Calculated properties

Compound	Space group	System	Method	Remark	Lanthanum-139 principal hyperfine constant closest to zero [MHz]	Intermediate-magnitude principal value of the ¹³⁹La hyperfine tensor [MHz]	¹³⁹La A-tensor principal component (largest in magnitude) [MHz]
hexagonal La₂O₃	P3̄m1	defect pair of O-site N and O-site N, charge -1, spin 1/2, on the O site with 6 La at a mean 2.73 Å and the O site with 4 La at a mean 2.39 Å, about Cs symmetry, nucleus: La with 6 O at 2.37 to 2.76 Å and 1 N at 2.75 Å, 2.75 Å from the atom with the most spin	HSE06	this charge is never the stable one; the isotropic part lacks core polarization	-16.4	-20.1	-24.9